First-principles data

Task: estimate the r²SCAN+rVV10 result for t-ZrO2:Eu (P42/nmc) with 12.5% Eu on the cation sublattice and 3.12% charge-compensating V_O on the O sublattice (unstressed, disorder represented by a single Zr28Eu4O62 quasirandom cell).
Answer: mean Eu charge state from Bader partitioning, positive for electron loss 2.23 e, mean Zr charge state from Bader partitioning, positive for electron loss 2.69 e and mean O charge state from Bader partitioning, positive for electron loss -1.36 e